At the r2SCAN meta-GGA level, Cu8Mg3Sc (space group R3m) shows an optical dielectric constant (real part, 633 nm) of -14 and an imaginary permittivity ε″ at 633 nm of 14.

At the r2SCAN meta-GGA level, tantalum monophosphide (space group I41md) shows an optical dielectric constant (real part, 633 nm) of 12 and an imaginary permittivity ε″ at 633 nm of 18.

According to r2SCAN meta-GGA, Ca2Pd6Sn (space group C2/m) has an optical dielectric constant (real part, 633 nm) of -5.8 and an imaginary permittivity ε″ at 633 nm of 16.

According to r2SCAN meta-GGA, Ag2Au3 (space group C2/m) has an optical dielectric constant (real part, 633 nm) of -14 and an imaginary permittivity ε″ at 633 nm of 2.2.

According to r²SCAN+rVV10, AuBaTe2 (space group I-42d) has an optical dielectric constant (real part, 633 nm) of 6.4 and an imaginary permittivity ε″ at 633 nm of 5.5.

At the r2SCAN meta-GGA level, Ni5Pt4Rh (space group P4/mmm) shows an optical dielectric constant (real part, 633 nm) of -17 and an imaginary permittivity ε″ at 633 nm of 24.

According to r2SCAN meta-GGA, ZnIn2Ga (space group R3m) has an optical dielectric constant (real part, 633 nm) of -31 and an imaginary permittivity ε″ at 633 nm of 29.

At the r2SCAN meta-GGA level, Rh3V13 (space group Amm2) shows an optical dielectric constant (real part, 633 nm) of -5.4 and an imaginary permittivity ε″ at 633 nm of 29.

According to r2SCAN meta-GGA, Ca2Au3Ge2 (space group C2/m) has an optical dielectric constant (real part, 633 nm) of -2.8 and an imaginary permittivity ε″ at 633 nm of 20.

According to r2SCAN meta-GGA, Cu7Y2 (space group R-3m) has an optical dielectric constant (real part, 633 nm) of -10 and an imaginary permittivity ε″ at 633 nm of 11.

At the r2SCAN meta-GGA level, Cu2Pt5 (space group C2/c) shows an optical dielectric constant (real part, 633 nm) of -15 and an imaginary permittivity ε″ at 633 nm of 23.

According to r2SCAN meta-GGA, Au6GaY2 (space group P-3m1) has an optical dielectric constant (real part, 633 nm) of -16 and an imaginary permittivity ε″ at 633 nm of 19.

According to r2SCAN meta-GGA, CuGa2Ir4Sc (space group P4/mmm) has an optical dielectric constant (real part, 633 nm) of 12 and an imaginary permittivity ε″ at 633 nm of 19.

According to r2SCAN meta-GGA, P4Rh4Sc3 (space group Immm) has an optical dielectric constant (real part, 633 nm) of 12 and an imaginary permittivity ε″ at 633 nm of 17.

According to r2SCAN meta-GGA, MnNi4Pt (space group Cmmm) has an optical dielectric constant (real part, 633 nm) of -11 and an imaginary permittivity ε″ at 633 nm of 27.

According to r2SCAN meta-GGA, Ca7O2Sb3 (space group I4/mmm) has an optical dielectric constant (real part, 633 nm) of 6.2 and an imaginary permittivity ε″ at 633 nm of 0.63.

According to r2SCAN meta-GGA, C5MgSc8 (space group C2/m) has an optical dielectric constant (real part, 633 nm) of 3.9 and an imaginary permittivity ε″ at 633 nm of 12.

According to r²SCAN+rVV10, Bi2In2Sr (space group Cmcm) has an optical dielectric constant (real part, 633 nm) of 0.19 and an imaginary permittivity ε″ at 633 nm of 24.

According to r2SCAN meta-GGA, GaOSc3 (space group C2/m) has an optical dielectric constant (real part, 633 nm) of 0.66 and an imaginary permittivity ε″ at 633 nm of 16.

At the r2SCAN meta-GGA level, GeS2Y3 (space group Immm) shows an optical dielectric constant (real part, 633 nm) of 5.6 and an imaginary permittivity ε″ at 633 nm of 7.2.

At the r2SCAN meta-GGA level, In3LiRh4 (space group I4/mmm) shows an optical dielectric constant (real part, 633 nm) of -0.37 and an imaginary permittivity ε″ at 633 nm of 19.

At the r2SCAN meta-GGA level, NaRh6Si4 (space group P-6m2) shows an optical dielectric constant (real part, 633 nm) of 3.5 and an imaginary permittivity ε″ at 633 nm of 19.

At the r2SCAN meta-GGA level, SbSc5 (space group Cmmm) shows an optical dielectric constant (real part, 633 nm) of -0.57 and an imaginary permittivity ε″ at 633 nm of 12.

At the r2SCAN meta-GGA level, Mg4Ni4Y3 (space group Immm) shows an optical dielectric constant (real part, 633 nm) of -9.0 and an imaginary permittivity ε″ at 633 nm of 17.

At the r2SCAN meta-GGA level, Al5NbRu6 (space group Cmmm) shows an optical dielectric constant (real part, 633 nm) of 6.8 and an imaginary permittivity ε″ at 633 nm of 9.0.

At the r2SCAN meta-GGA level, Sc16O15 (space group R-3m) shows an optical dielectric constant (real part, 633 nm) of -12 and an imaginary permittivity ε″ at 633 nm of 3.3.

According to r2SCAN meta-GGA, MnRu2V5 (space group I4/mmm) has an optical dielectric constant (real part, 633 nm) of 5.3 and an imaginary permittivity ε″ at 633 nm of 43.

At the r2SCAN meta-GGA level, ErIr2Si2 (space group I4/mmm) shows an optical dielectric constant (real part, 633 nm) of 2.5 and an imaginary permittivity ε″ at 633 nm of 16.

According to r2SCAN meta-GGA, Ag2Zn3Zr (space group P4/mmm) has an optical dielectric constant (real part, 633 nm) of -12 and an imaginary permittivity ε″ at 633 nm of 10.

At the r2SCAN meta-GGA level, Al4InLa2Zn3 (space group P-4m2) shows an optical dielectric constant (real part, 633 nm) of 1.8 and an imaginary permittivity ε″ at 633 nm of 29.

According to r2SCAN meta-GGA, B2HfNi5 (space group Immm) has an optical dielectric constant (real part, 633 nm) of -7.8 and an imaginary permittivity ε″ at 633 nm of 25.

At the r2SCAN meta-GGA level, SrCu4Ga4 (space group I4/m) shows an optical dielectric constant (real part, 633 nm) of -3.8 and an imaginary permittivity ε″ at 633 nm of 31.